r2SCAN meta-GGA run on Sc2Sn [P63/mmc] finished: DOS at the Fermi level = 0.46 per eV per atom
r2SCAN meta-GGA run on tetragonal Co2Zn2B [P4/mbm, tetragonal] finished: DOS at the Fermi level = 0.11 per eV per atom
r2SCAN meta-GGA run on orthorhombic Sr2Ni3P3 [Immm, orthorhombic] finished: DOS at the Fermi level = 0.45 per eV per atom
r2SCAN meta-GGA run on VCrAlC [P63mc] finished: DOS at the Fermi level = 0.50 per eV per atom
r2SCAN meta-GGA run on orthorhombic LaY2Mg3Ir2Pt [Amm2, orthorhombic] finished: DOS at the Fermi level = 0.50 per eV per atom
r2SCAN+rVV10 run on cubic La8GeSe7 [Fm-3m, cubic] finished: DOS at the Fermi level = 0.54 per eV per atom
r2SCAN meta-GGA run on monoclinic Zr3Ni2Ge4 [C2/m, monoclinic] finished: DOS at the Fermi level = 0.48 per eV per atom
r2SCAN+rVV10 run on rhombohedral SrIn8Bi6 [R-3, rhombohedral] finished: DOS at the Fermi level = 0.44 per eV per atom